Calculated properties

formula & theory & lowest optical vibration at Γ in either order [cm⁻¹] & spin-phonon shift at Γ [cm⁻¹] \\
\hline
perovskite sodium iron trifluoride & r2SCAN+U & 60 & 3 \\